Computed values

Task: estimate the HSEsol result for Y on Si's site in diamond cubic Si (Fd-3m) (in its lowest form at each charge).
Answer: lowest principal value of the elastic dipole (positive if it expands the crystal) (charge 0) 3.0 eV, middle principal value of the elastic dipole (positive if it expands the crystal) (charge 0) 4.7 eV and highest principal value of the elastic dipole (positive if it expands the crystal) (charge 0) 9.2 eV

Task: estimate the r2SCAN result for Al on Zr's site next to C on O's site in HfZrO4 (Pc) (an ordered alloy, in its lowest form at each charge) (remark: the supercell may bias an open shell's anisotropy; not checked against measurements).
Answer: lowest principal value of the elastic dipole (positive if it expands the crystal) (charge 0) -0.6 eV, middle principal value of the elastic dipole (positive if it expands the crystal) (charge 0) 4.6 eV and highest principal value of the elastic dipole (positive if it expands the crystal) (charge 0) 11.9 eV

Q: What does r2SCAN give for a vacancy of O next to a vacancy of O in rutile GeO2 (P42/mnm) (in its lowest form at each charge) (remark: not checked against measurements)?
A: The lowest principal value of the elastic dipole (positive if it expands the crystal) (charge 0) is -7.8 eV, the middle principal value of the elastic dipole (positive if it expands the crystal) (charge 0) is 5.1 eV and the highest principal value of the elastic dipole (positive if it expands the crystal) (charge 0) is 9.3 eV.

Task: estimate the HSE06 result for a Bi dopant on an Al site in alpha-Al2O3 (R-3c) (charge-state-specific ground-state geometry) (remark: not checked against measurements).
Answer: lowest principal value of the elastic dipole (positive if it expands the crystal) (charge +2, Fermi level at the valence band top) 17.1 eV, middle principal value of the elastic dipole (positive if it expands the crystal) (charge +2, Fermi level at the valence band top) 17.1 eV and highest principal value of the elastic dipole (positive if it expands the crystal) (charge +2, Fermi level at the valence band top) 30.1 eV

Q: What does PBEsol give for an Ag-vacancy complex in Au (lowest-energy structure on the migration pathway) (remark: a rival form or path lies close; this method missed its lab check)?
A: The lowest principal value of the elastic dipole (positive if it expands the crystal) is -7.9 eV, the middle principal value of the elastic dipole (positive if it expands the crystal) is -7.9 eV and the highest principal value of the elastic dipole (positive if it expands the crystal) is -7.8 eV.

Task: estimate the PBEsol result for a Fe interstitial in monoclinic Ga2O3 (lowest-energy structure on the migration pathway) (remark: a rival form or path lies close; the supercell may bias an open shell's anisotropy; not checked against measurements).
Answer: lowest principal value of the elastic dipole (positive if it expands the crystal) (charge +2, Fermi level at the valence band top) 10.8 eV, middle principal value of the elastic dipole (positive if it expands the crystal) (charge +2, Fermi level at the valence band top) 16.3 eV and highest principal value of the elastic dipole (positive if it expands the crystal) (charge +2, Fermi level at the valence band top) 19.7 eV

Task: estimate the DD-r2SCAN result for a H interstitial neighboring a B dopant on a Ge site in zinc-blende Si0.5Ge0.5 (chemically ordered alloy, most stable configuration at every charge state) (remark: the pair may not be bound; not checked against measurements).
Answer: lowest principal value of the elastic dipole (positive if it expands the crystal) (charge -2, Fermi level at the valence band top) -11.0 eV, middle principal value of the elastic dipole (positive if it expands the crystal) (charge -2, Fermi level at the valence band top) -10.1 eV and highest principal value of the elastic dipole (positive if it expands the crystal) (charge -2, Fermi level at the valence band top) -9.9 eV

Task: estimate the RPBE result for an Au dopant on a Sc site in L12 Al3Sc (Pm-3m) (remark: not checked against measurements).
Answer: lowest principal value of the elastic dipole (positive if it expands the crystal) 1.6 eV, middle principal value of the elastic dipole (positive if it expands the crystal) 1.6 eV and highest principal value of the elastic dipole (positive if it expands the crystal) 3.1 eV